Computed values

Compound, Symmetry, System, Theory, Remark, Result, experiment
the gas-phase ligand exchange PtCl2(CO)2 + Al(N(CH3)2)3 → Pt(N(CH3)2)Cl(CO)2 + Al(N(CH3)2)2Cl, -, -, ωB97X-D3(BJ), -, "reaction entropy ΔS_r (298 K, 1 bar) 14.0 J/(mol K); zero-point energy correction to the reaction enthalpy 0.1 kJ/mol", -
"reconstructed clean monoclinic HfO2(001) in which each replaced O then gave way to 2 F, at 11.4 per nm²", -, "recoil ejection of HfF4 from the surface, collective outward surface-normal recoil of 19.1 eV on HfF4 with its co-shared ligands, 2 Hf-O, 1 Hf-F and 4 F-Hf substrate bonds, Hf 1.22 Å below the highest atom, 1.06 nm² cell, 0 K, one trajectory", r2SCAN molecular dynamics, "may be off, as the trajectory didn't conserve energy well", kinetic energy of HfF4 along the surface normal at t = 134.59 fs 4.50 eV; kinetic energy of HfF4 along the surface normal at t = 164.08 fs 3.35 eV; kinetic energy of HfF4 along the surface normal at t = 195.78 fs 2.46 eV; kinetic energy of HfF4 along the surface normal at t = 235.88 fs 2.17 eV; kinetic energy of HfF4 along the surface normal at t = 275.18 fs 1.98 eV; kinetic energy of HfF4 along the surface normal at t = 316.13 fs 1.74 eV, -
the gas-phase silylation MoH2Cp2 + SiHCl3 → MoH(SiCl3)Cp2 + H2, -, -, transition-state theory with Eckart tunneling on ωB97M-V//ωB97X-D3(BJ), "not checked against measurements; part of the path wasn't followed, so the barrier may be higher", "log10 per-collision reaction probability (HPL, 100 °C) -25.9; log10 per-collision reaction probability (HPL, 200 °C) -21.4; log10 per-collision reaction probability (HPL, 300 °C) -18.4; log10 per-collision reaction probability (HPL, 400 °C) -16.2", -
α-cristobalite SiO2(101) with 4.9 single silanols per nm², -, "reaction O-InEt2* + NH3 → O-InEt(NH2)* + C2H6 (co-reactant's ligand exchange; following O-H* + InEt3 → O-InEt2* + C2H6; the grafted In is bonded to one O and one OH of the surface), 1.63 nm² cell", transition-state theory on HSE06-D3(BJ)//r2SCAN+rVV10, r2SCAN+rVV10 missed its lab check on barriers; a lower path may exist, lg(r/s⁻¹) per vacant site for reaction from the gas phase at 100 °C and 1 Torr -2.5; lg(r/s⁻¹) per vacant site for reaction from the gas phase at 200 °C and 1 Torr -1.4; lg(r/s⁻¹) per vacant site for reaction from the gas phase at 300 °C and 1 Torr -0.6; lg(r/s⁻¹) per vacant site for reaction from the gas phase at 400 °C and 1 Torr -0.1; decadic logarithm of the unimolecular rate constant (s⁻¹) for reaction of the adsorbed complex at 100 °C -2.2; decadic logarithm of the unimolecular rate constant (s⁻¹) for reaction of the adsorbed complex at 200 °C 1.0, -
hexagonal La2O3(0001) hydroxylated to 10.0 OH groups/nm², -, "surface O atom (bonded to H and 2 La, and to Ta of the adsorbate; donating an H bond to O; 0.1 Å above the adsorbate-free surface's top heavy atom) beside the adsorbed product of the step O-H* + Ta(NMe2)5 → O-Ta(NMe2)4* + HNMe2, surface coverage 0.83 nm⁻²", r2SCAN on r2SCAN+rVV10 geometries, "one of several forms of this termination; the surface is metastable, as it has a lower form; the product may have lower forms; a little less sure, as it converged slowly", atoms-in-molecules (AIM) charge on O with the core vacancy present and its charge counted -0.87 e, -
O vacancy with added S near the interface of HfO2/SiO2 on Si0.75Ge0.25(001) strained to Si, -, "a-SiO2 region, distance d = 0.1 Å from interface 1, SiO2 on the top Si0.75Ge0.25(001) face", hybrid DFT (HSE06), one site in one model; shallow levels aren't counted, thermodynamically stable charge state for all Fermi levels in the Si0.75Ge0.25 gap 0.00 e, -
Re_3/TaC(100) (clean surface), -, "putative global minimum, unreacted with the surface", r2SCAN+rVV10, this method missed its lab check, "energy released per atom when isolated adatoms aggregate into the cluster (positive if exothermic) 1.36 eV; detachment energy of one atom to an isolated adatom 2.05 eV; E/atom above the bulk metal 2.28 eV; average binding energy per atom of the supported cluster, free-atom reference (positive = bound) 5.68 eV", -
one Br atom on free-standing graphene with a divacancy rebuilt as three pentagons and three heptagons, -, where it comes down on the surface, r2SCAN+rVV10, -, harmonic frequency of the adsorbate's highest mode (frozen substrate) 157 1/cm, -
H-terminated InN(0001), -, "reaction N2H4(g) + H* → N2H3* + H2(g) (exchange with a surface group; the molecule's H atom bonds to the surface group's H atom, and the rest of the molecule stays on the surface) at a surface In atom, θ_H = 0.75 ML, cell area 1.30 nm²", ωB97M-V//r2SCAN+rVV10, not checked against measurements; other bonds change too, "adsorption energy before reaction, E(adsorbed) − E(separated) -2.00 eV; reaction energy ΔE, separated reactants → separated products -1.00 eV; pre-desorption reaction energy, from separated reactants to adsorbed products -1.10 eV; energy cost of desorbing the gaseous product from the surface 0.10 eV", -
CH2OH* → CHOH* + H* on the Si/Ti-terminated C54-TiSi2(131) surface (lattice parameters a < b < c), -, -, rev-vdW-DF2, not checked against measurements, ΔE_r (each adsorbed species calculated separately) 0.26 eV, -
Au-for-Ti substitution in amorphous Ti42Si8N50, -, "mean across local environments, one per site", DFT (r2SCAN), not checked against measurements; a learned potential made the glass; some hops don't start from their lowest state; only 1 site gave a value; sites were chosen for an easy hop of the host's atom, "vacancy binding energy, E_b, with a neighbouring Ti vacancy (positive if attractive) -0.54 eV", -
amorphous gallium zinc oxide with an atomic Ga:Zn ratio of 1:1, -, "O atom (neighbours Ga at 1.90 Å (which has 4 O), Zn at 1.99 Å (4 O), Zn at 2.15 Å (5 O), Zn at 2.21 Å (4 O); 2.55 Å from the defect) at an O vacancy (charge 0; the missing O was bonded to 2 Ga and 1 Zn; nearest metals Zn at 1.5 Å, Ga at 1.6 Å, Ga at 2.5 Å, Zn at 3.0 Å and Ga at 3.3 Å)", r2SCAN with a full core hole, such values missed their lab check; a learned potential made the glass, O K-edge XAS onset shift vs. the same atom in the defect-free structure -0.16 eV; O K-edge NEXAFS centroid shift referenced to the same atom without the defect -0.48 eV, -
"amorphous Si2N2O slab with 1.7 NH2/nm², 3.4 OH/nm² and 3.4 NH/nm² on its surface", -, "C atom (bonded to H, O and C, and to N of the surface) of intact adsorbed MeCHO, surface coverage 0.85 nm⁻²", PBEsol ΔSCF on r2SCAN+rVV10 geometries, "not checked against measurements; one small patch, and a learned potential made the glass; the surface is metastable, as it has a lower form; at best metastable, as a reacted form is lower", "core-level C 1s binding-energy shift (relative to C bonded to H, O and C in gaseous MeCHO) -1.39 eV", -
RuTi, Pm-3m, "Pd on Ti's site, rich limits set by the pure elements or spontaneous vacancies, ignoring other compounds", optB86b-vdW on r2SCAN geometries, not checked against measurements; may not be converged with the cell's size, "defect formation energy of dissolved Pd, Ru-rich chemical potentials, bulk Pd reference 0.47 eV; defect formation energy of dissolved Pd, Ti-rich chemical potentials, bulk Pd reference 2.00 eV", -
ZB indium phosphide, -, "chromium replacing indium (Cr_In), μ_tot(q = +1) = 2 μB, μ_tot(q = 0) = 3 μB", HISS, may be a broken-symmetry spin state; this method missed its lab check, (+1/0) level relative to the valence band maximum 0.11 eV; (+1/0) level's depth below the conduction band minimum 1.61 eV, "InP (F-43m): defect level above the valence band 0.61 eV (for Cr, donor, Cr4+/Cr3+, DLTS and DLOS)"
theta-alumina, -, "gallium replacing aluminum neighboring magnesium replacing aluminum (Ga_Al–Mg_Al), charge +1, spin 1, on the Al site with 4 O at a mean 1.77 Å and the Al site with 6 O at a mean 1.93 Å, about C1 symmetry, nucleus: Ga with 4 O at 1.81 to 1.85 Å, part of the defect, 4.24 Å from the atom with the most spin", PBEsol on HSE06 geometries, the isotropic part lacks core polarization, A_iso(⁶⁹Ga) -3.86 MHz; Ga-69 dipolar hyperfine constant A_dip (A∥ = A_iso + 2A_dip) 0.14 MHz, -
hexagonal gallium nitride (GaN), "P6_3mc, No. 186", "Cd on Ga's site at the threading mixed (a+c) dislocation, Burgers vector b = 1/3⟨11-23⟩, ξ ∥ [0001], glide plane (1-100), most stable core structure found, defect spacing of 10.4 Å along the dislocation line", HSE06 on r2SCAN geometries, the same calculation in r2SCAN missed its lab check in Si; may not be converged with the cell's size, "segregation energy to the dislocation for charge state -1, sign chosen so that positive means attraction 1.84 eV; segregation energy to the dislocation for charge state 0, sign chosen so that positive means attraction 2.83 eV", -
tetragonal hafnium silicate (HfSiO4), "I4_1/amd, No. 141", "phosphorus replacing silicon neighboring phosphorus replacing silicon (P_Si–P_Si), charge +1, spin 1/2, about C1 symmetry, nucleus: P with 4 O at 1.54 Å, part of the defect, 3.47 Å from the atom with the most spin", r2SCAN on HSE06 geometries, this charge is never the stable one; the isotropic part lacks core polarization, isotropic hfcc a(³¹P) -0.43 MHz; dipolar ³¹P hyperfine coupling T (A∥ = A_iso + 2T) 0.78 MHz, -
"Si(100)-(2×1), with one Br on each dimer atom", -, "etch step (*Si)2(*SiBr)SiBr + H2O(g) → (*Si)2SiBr(OH) + *SiHBr (H2O breaking the Si-Si dimer bond), 1.18 nm² cell", r2SCAN+rVV10, -, zero-point energy term ΔZPE in the reaction barrier from the adsorbed state -0.11 eV; zero-point vibrational energy (ZPVE) correction to the pre-reaction adsorption energy 0.05 eV, -
bilayer of WSiGeN4 (N-Si-N-W-N-Ge-N from the bottom) on WSi2N4 in AbBcBbA AcCbCcA stacking, -, "stacking listed bottom to top, anions in uppercase, layers strained to a common in-plane lattice constant", DFT (LDA), not checked against measurements, energy relative to the AbBcBbA BaAcAaB stacking 67.77 meV per unit cell; d_int (distance between the layers' facing atomic planes) 3.627 angstrom; electrostatic potential difference (vacuum above minus vacuum below) -538.9 mV, -
clean cubic TaN(100) in a distorted geometry, -, "surface Ta atom (bonded to 5 N, and to Cl of the adsorbate; 0.6 Å below the adsorbate-free surface's top heavy atom) beside reacted SiCl2 (split into ClSi (on N and Ta) and Cl (on Ta)), surface coverage 0.65 nm⁻²", r2SCAN ΔSCF on r2SCAN+rVV10 geometries, "its lab check passed, but had no case like this; the thin slab distorts; the surface is metastable, as it has a lower form; includes a rearrangement of the slab; the slab is probably too thin, so it may be 0.4 eV off; its calibration, in a metal, may not carry over; other products may be lower", BE(Ta 4f7/2) relative to the Fermi edge with single-line experimental calibration 24.34 eV, -
boron nitride (BN), -, "recoiling B atom, hexagonal BN structure, bonded to 3 N, 192-atom cell at 0 K, at r2SCAN+rVV10's lattice, kicked about 3° off [10-10], 59° from pointing at a bonded neighbour, on a line that passes 0.1 Å from the N atom 2.9 Å ahead, one trajectory after a recoil of 67.5 eV", HSE06 on r2SCAN geometries, not checked against measurements, maximum potential energy along the trajectory relative to the perfect crystal 47.96 eV, -
gaseous SiH(NH2), -, name: amidohydridosilicon, G0W0@ωB97X-D3(BJ)//ωB97X-D3(BJ), not checked against measurements, "vertical ionization energy from occupied level 6 (counted from the HOMO, degenerate levels as one) 27.3 eV", -
splitting of surface-bound Si2Cl6 into adsorbed SiCl2SiCl3 and one chlorine adatom on the silicon-terminated (10-12) face of TaSi2 precovered with 5.2 iodine atoms per square nanometer, -, slab cell with a surface area of 1.53 nm², optB88-vdW//rev-vdW-DF2, the same calculation in rev-vdW-DF2 missed its lab check on clean surfaces' barriers; the saddle has no imaginary mode on a rigid slab, "E_a from the adsorbed reactant 1.41 eV; transition-state level on the energy profile, with the gas-phase reactant as zero 0.64 eV", -